Mg<sub>2</sub>HfTa<sub>3</sub>N<sub>6</sub> (No. 193) by DFT-r2SCAN => density 11.30 g/cm³, energy above competing phases -19 meV/atom, cohesive energy 6.71 eV/atom, states at Fermi level 0.19 per eV per atom
ZnGaPS (No. 160) by r2SCAN+rVV10 => density 4.16 g/cm³, energy above competing phases 25 meV/atom, cohesive energy 3.55 eV/atom
CuMg<sub>2</sub>GaSe<sub>4</sub> (No. 121) by r2SCAN+rVV10 => density 4.35 g/cm³, energy above competing phases 42 meV/atom, cohesive energy 3.68 eV/atom
LuBi(BO3)2 (R-3) by r2SCAN+rVV10 => density 6.94 g/cm³, energy above competing phases 22 meV/atom, cohesive energy 6.38 eV/atom
BaCu<sub>4</sub>As<sub>2</sub> (No. 166) by DFT-r2SCAN => density 7.20 g/cm³, energy above competing phases 45 meV/atom, cohesive energy 3.73 eV/atom, states at Fermi level 0.23 per eV per atom
In<sub>4</sub>AsTe<sub>3</sub> (No. 139) by r2SCAN+rVV10 => density 6.85 g/cm³, energy above competing phases 92 meV/atom, cohesive energy 2.97 eV/atom, states at Fermi level 0.32 per eV per atom
Ba<sub>2</sub>CuScO<sub>4</sub> (No. 123) by DFT-r2SCAN => density 5.47 g/cm³, energy above competing phases -40 meV/atom, cohesive energy 5.70 eV/atom
Th5Al6 (Cmmm) by DFT-r2SCAN => density 7.63 g/cm³, energy above competing phases 16 meV/atom, cohesive energy 5.06 eV/atom, states at Fermi level 0.54 per eV per atom
K<sub>2</sub>Cu<sub>2</sub>SnTe<sub>4</sub> (No. 42) by r2SCAN+rVV10 => density 5.33 g/cm³, energy above competing phases 21 meV/atom, cohesive energy 3.18 eV/atom
PtBiSb (P213) by DFT-r2SCAN => density 11.94 g/cm³, energy above competing phases 12 meV/atom, cohesive energy 3.89 eV/atom, states at Fermi level 0.18 per eV per atom
ZrVSn (No. 139) by DFT-r2SCAN => density 7.14 g/cm³, energy above competing phases 53 meV/atom, cohesive energy 4.94 eV/atom, states at Fermi level 0.36 per eV per atom
Ni<sub>20</sub>Zn<sub>3</sub>B<sub>6</sub> (No. 225) by DFT-r2SCAN => density 8.49 g/cm³, energy above competing phases -13 meV/atom, cohesive energy 4.91 eV/atom, states at Fermi level 0.46 per eV per atom
FeB-type zirconium monogermanide by r2SCAN+rVV10 => density 7.30 g/cm³, energy above competing phases -29 meV/atom, cohesive energy 5.93 eV/atom, states at Fermi level 0.17 per eV per atom
scheelite-type europium(II) molybdate by r2SCAN+U+rVV10 => density 6.42 g/cm³, energy above competing phases -52 meV/atom, states at Fermi level 0.58 per eV per atom
TmCuMo<sub>2</sub>O<sub>8</sub> (No. 13) by DFT-r2SCAN => density 6.47 g/cm³, energy above competing phases 12 meV/atom
Ti<sub>3</sub>VAl<sub>2</sub>N<sub>2</sub> (No. 156) by DFT-r2SCAN => density 4.51 g/cm³, cohesive energy 5.62 eV/atom, states at Fermi level 0.43 per eV per atom